DFT results

r²SCAN+rVV10 run on TaSe2 (P-6m2), +4.5% biaxial strain in the (0001) plane finished: DOS within ~0.4 eV of EF = 0.702 states/eV per atom
PBEsol run on Ba2RuFeSe6 (Fm-3m) finished: volume per atom = 23.8 A^3/atom
EAM (force field) run on PtNi6Au (P4/mmm, #123), -2.25% equibiaxial strain in (001), other strain components zero finished: energy relative to the unstrained structure = 16.09 meV per atom, average in-plane stress (σxx + σyy)/2 (tensile > 0) = -10.29 GPa
vdW-DF-C09 run on C7H6N4O (P-1, #2) (remark: doubtful: it includes the strain energy of another functional's geometry) finished: E_f = 0.10 eV per atom
PBEsol run on W4MoGe3 (I4/mcm, #140) finished: E_f = 0.07 eV per atom
HSE06 run on LaAu4Sn3 (P4/mmm) finished: DOS within ~0.2 eV of EF = 0.302 states/eV per atom
r2SCAN run on Pb2Sn3O8 (C2/m), on the lattice of Ca2Sn3O8 finished: compression modulus = 165 GPa
r2SCAN run on BaCuO6I (P312) finished: DOS within ~0.4 eV of EF = 0.537 states/eV per atom
r²SCAN+SOC run on Zr2Te (Cmcm, #63), under biaxial strain of -1.5% in the (010) plane finished: theoretical bandgap = 0.00 eV
r2SCAN run on H4MnO2Cl2 (C2/m, #12), uniaxial strain ∥ [001]: +3% (remark: not the ground state; doubtful) finished: electron effective mass m* = 2.16 m_0
HSE06 run on Cu2Sn (P63/mmc) finished: DOS within ~0.2 eV of EF = 0.214 states/eV per atom
HSE06+D3 run on C6H7NTe3 (P21/m) finished: theoretical Eg (direct) = 0.913 eV